Simulation summary

Q: What does r2SCAN+rVV10 give for an M-phase (P21/c) HfO2 (001) film with 6 layers of metal ions and vacuum on both sides (2×1 cell, bare, doped with 2 Gd for Hf and 1 O vacancy per 53 Å² cell, dopants in the middle layers) (remark: not checked against measurements; the doped film is only metastable)?
A: The dissolution energy of bixbyite Gd2O3 with displaced host cations forming monoclinic HfO2 is 0.831 eV per Gd and the magnitude of the doping-induced change in the vacuum-level step is 0.52 eV.

Task: estimate the one-shot HSE06 on r2SCAN+rVV10 orbitals and geometries result for a free-standing (101) film of 6 cation layers cut from tetragonal (P42/nmc) Hf0.5Zr0.5O2 (indexed on a 3.6 × 3.6 × 5.2 Å cell, Hf and Zr in alternate planes, bare, doped with 2 Gd for Hf and 1 O vacancy per 45 Å² cell, dopants in the outermost cation layer) (remark: not checked against measurements; the doped film is only metastable).
Answer: dissolution energy of bixbyite Gd2O3 with displaced host cations forming monoclinic HfO2 -0.956 eV per Gd

Task: estimate the one-shot HSE06 on r2SCAN+rVV10 orbitals and geometries result for an M-phase (P21/c) ZrO2 (-111) film with 6 layers of metal ions and vacuum on both sides (bare slab, 2 Gd_Zr + 1 V_O per 44 Å² cell, Gd in the 2nd cation layer) (remark: not checked against measurements).
Answer: dissolution energy of bixbyite Gd2O3 with displaced host cations forming monoclinic ZrO2 0.341 eV per Gd